compound & system & method & result \\
\hline
the gas-phase protolysis Nb(OH)2Cl3 + H2O → Nb(OH)3Cl2 + HCl & - & ωB97X-D3(BJ) & newly formed Nb–O bond distance in product 1 1.87 Å; BO_Mayer(Nb–O) of the new bond in product 1 1.10; Nb Hirshfeld charge (first product) 0.92 e; distance between the newly bonded H and Cl atoms in the second product 1.28 Å; Mayer bond order of the new H-Cl bond in the second product 0.99 \\
gas-phase protolysis NbH3Cp2 + CH3OH → NbH2(CH3O)Cp2 + H2 & - & ωB97X-D3(BJ) & newly formed Nb–O bond distance in product 1 2.03 Å; BO_Mayer(Nb–O) of the new bond in product 1 0.82; Nb Hirshfeld charge (first product) 0.56 e; H–H bond distance (new bond, second product) 0.76 Å; second-product Mayer bond order for the new H-H bond 1.00 \\
first-order saddle point on the gas-phase protolysis pathway from Nb(CH₃O)₅ + HCl to Nb(CH₃O)₄Cl + CH₃OH & on the singlet potential energy surface & ωB97X-D3(BJ) & length of the Nb-O bond being cleaved 2.13 Å; Nb-O Mayer bond order (breaking bond) 0.49; length of the H-Cl bond being cleaved 1.65 Å; H-Cl Mayer bond order (breaking bond) 0.50; bond-forming Nb···Cl distance 3.91 Å; MBO(Nb···Cl) for the bond being formed 0.09 \\
the gas-phase protolysis NbCl5 + CH3CH2OH → Nb(CH3CH2O)Cl4 + HCl & - & ωB97X-D3(BJ) & newly formed Nb–O bond distance in product 1 1.83 Å; BO_Mayer(Nb–O) of the new bond in product 1 1.16; Nb Hirshfeld charge (first product) 0.78 e; distance between the newly bonded H and Cl atoms in the second product 1.28 Å; Mayer bond order of the new H-Cl bond in the second product 0.99 \\